Calculated properties

According to r2SCAN meta-GGA, tetragonal Sc$_3$Zn$_2$In [P4/mmm] has a mean density of states in a window of roughly ±0.2 eV centred on E$_F$ of 0.674 states/eV per atom.